Computed values

Al₂SeO₆ (Pnnm, #58), temperature: 300; r²SCAN; lattice thermal conductivity in its best direction at 300 K by the Boltzmann equation in r2SCAN: 30.24 W/(m K); mean lattice thermal conductivity with one isotope of each element at 300 K by the Boltzmann equation in r2SCAN: 27.65 W/(m K); share of the heat-carrying phonons' scattering that is by four-phonon collisions at 300 K by the Boltzmann equation in r2SCAN: 1.7 %; free path beyond which half of the heat is carried at 300 K by the Boltzmann equation in r2SCAN: 70.1 nm; lattice thermal conductivity along a at 300 K by the Boltzmann equation in r2SCAN: 22.65 W/(m K); lattice thermal conductivity along b at 300 K by the Boltzmann equation in r2SCAN: 30.24 W/(m K)
Cs2SrGeO4 (P21/c); r²SCAN; shear modulus: 20 GPa; Young's modulus: 52 GPa
BeIn₄Se₇ (C2, #5); r²SCAN; theoretical band gap: 1.2 eV
Cs₄CdGa₁₂Bi₆P₄ (I-43m, #217); r²SCAN; formation energy: -0.3 eV/atom
Sm₃Au₃Bi₄ (I-43d, #220); HSE (remark: 4f levels left out); theoretical band gap: 0.7 eV
tin(IV) oxide (SnO₂) (P4₂/mnm, #136), temperature: 300; Boltzmann equation in PET-MAD, on a structure that the potential relaxed and DFT didn't; mean lattice thermal conductivity at 300 K by the Boltzmann equation in a learned potential: 44.96 W/(m K); lattice thermal conductivity in its best direction at 300 K by the Boltzmann equation in a learned potential: 59.67 W/(m K); lattice thermal conductivity in its worst direction at 300 K by the Boltzmann equation in a learned potential: 37.61 W/(m K); ratio of the best direction's lattice thermal conductivity to the worst's at 300 K by the Boltzmann equation in a learned potential: 1.59; mean lattice thermal conductivity with one isotope of each element at 300 K by the Boltzmann equation in a learned potential: 47.68 W/(m K); mean width of the phonons, as a share of their frequency, at 300 K by the Boltzmann equation in a learned potential: 0.67 %; vs measured: thermal conductivity = 30.3 W/(m K) (ceramic, 311 K, 98% SnO2, bulk density 6.62 g/cm3)
Na₂Al₄O₇ (P-3, #147); GGA-PBEsol; electronic permittivity: 3.00; lowest optical vibration at Γ: 39 cm⁻¹; highest vibration at Γ, with the longitudinal shift: 1024 cm⁻¹
HfRuIr2Ga2 (P-3m1); r²SCAN+rVV10; volume: 15 Å³/atom
zinc-blende cadmium monosulfide; HSE; theoretical least direct gap: 2.11 eV; vs measured: band gap = 2.42 eV (sphalerite, 298 K)
ordered BeGe₀.₅Si₀.₅N₂ (Pmn2₁, #31); G0W0 with spin-orbit coupling; theoretical band gap: 6.5 eV
AgScV₂Te₄ (P2/m, #10); r²SCAN (remark: without scattering by spins); lattice thermal conductivity along a at 300 K by the Boltzmann equation in r2SCAN: 0.76 W/(m K); lattice thermal conductivity along b at 300 K by the Boltzmann equation in r2SCAN: 1.13 W/(m K); lattice thermal conductivity along c at 300 K by the Boltzmann equation in r2SCAN: 0.92 W/(m K); mean lattice thermal conductivity with one isotope of each element at 300 K by the Boltzmann equation in r2SCAN: 0.94 W/(m K); lattice thermal conductivity in its best direction at 300 K by the Boltzmann equation in r2SCAN: 1.13 W/(m K)
Mg₂ZnIn₂GaAs₃Se₃ (Pmm2, #25); r²SCAN; volume: 26 Å³/atom
ScSI (Pmmn, #59); r²SCAN+rVV10; density: 3.83 g/cm³; energy above competing phases: -11 meV/atom; cohesive energy: 4.79 eV/atom
trizinc diarsenide (Zn₃As₂) (Cmcm, #63); r²SCANh; net magnetic moment: 0.0 μB/atom
bismuth zinc titanate (Bi₂ZnTiO₆) (Pc, #7); r²SCAN; density: 7.58 g/cm³; energy above competing phases: 30 meV/atom; cohesive energy: 4.74 eV/atom
Ca₃Al₂TiSi₃O₁₃F₂ (P-1, #2); r²SCAN with independent particles and HSE06's gap; Abbe number: 42.8; spread of the onset of absorption between polarisations: 0.17 eV; electronic permittivity by independent particles: 3.03; limiting solar efficiency of a film 500 nm thick: 0.0 %; absorption coefficient at 589 nm: 0.00 per μm
ordered Cs₂Te₁.₅Se₀.₅S (P-1, #2); r²SCAN+rVV10; formation energy: -1.0 eV/atom
Sr₆Ca₂MgTe₉ (P-3m1, #164); r²SCAN; density: 4.66 g/cm³; energy above competing phases: 30 meV/atom; cohesive energy: 3.94 eV/atom
Sb₄O₄BrF₃ (Pc, #7); r²SCAN+rVV10; bulk modulus: 26 GPa
ZnSc₂O₄ spinel; r²SCAN; formation energy: -3.2 eV/atom
(B2P3H12)(BF4) (P1), (110) surface; r²SCAN+rVV10; surface energy: 0.1 J/m2
Cu₂Ta₃NbO₁₁ (P2₁, #4); r²SCAN+U; density: 7.44 g/cm³; energy above competing phases: 28 meV/atom
InGaSe₃ (P6₁, #169); r²SCAN+rVV10; density: 5.27 g/cm³; energy above competing phases: -10 meV/atom; cohesive energy: 3.45 eV/atom
Tl3InSb2Te2Se4 (C2/m); HSE; theoretical least direct gap: 1.09 eV